DFT results

## V10PtRh intermetallic (space group Pmmm), 1 + 1 superlattice
r2SCAN results
volume: 13 Å³ per atom

## S1 Se1 Y1 (space group Pmmn), 2 + 2 superlattice
MACE-MPA-0 (machine-learned potential) results
volume: 24 Å³ per atom